Formula & System & Functional & Remark & Result \\
\hline
P/N co-substituted anatase TiO$_{2}$ with 1 P on the Ti sublattice and 1 N on the O sublattice per 16 f.u. & energetically preferred among sampled configurations, mechanically free, P1 structure, axes a ≤ b of the anatase parent cell & PBEsol on r²SCAN+rVV10 geometries & not checked against measurements & mean Born effective charge of Ti along a 6.43 e; mean Born effective charge of Ti along b 6.07 e; mean Born effective charge of Ti along c 5.56 e; mean Born effective charge of P along a 4.58 e; mean Born effective charge of P along b 4.90 e; mean Born effective charge of P along c 4.57 e \\
Pb-alloyed CaTiO$_{3}$ perovskite with 2 Pb on the Ca sublattice per 8 formula units & one quasi-random atomic arrangement, vanishing stress tensor, symmetry P42mc, pseudo-cubic axes a, b, c from shortest to longest & PBEsol on r²SCAN+rVV10 geometries & not checked against measurements & mean Born effective charge of Ti along a 6.65 e; mean Born effective charge of Ti along b 6.65 e; mean Born effective charge of Ti along c 5.77 e; mean Born effective charge of O along a -3.15 e; mean Born effective charge of O along b -3.15 e; mean Born effective charge of O along c -2.88 e \\
anatase TiO2 with 1 Pb for Ti and 2 interstitial H in 16 formula units & lowest arrangement found, stress-free, space group C2, the ideal anatase cell's axes a ≤ b & PBEsol on r²SCAN+rVV10 geometries & not checked against measurements & mean Born effective charge of Ti along a 6.25 e; mean Born effective charge of Ti along b 6.25 e; mean Born effective charge of Ti along c 5.55 e; mean Born effective charge of Pb along a 3.29 e; mean Born effective charge of Pb along b 3.29 e; mean Born effective charge of Pb along c 3.72 e \\